1. chlorine (Cmce): sX-LDA theoretical band gap 3.47 eV
2. CaCuFeGe2 (I-4m2): PBEsol+DMFT (remark: not the ground state) theoretical band gap 0.00 eV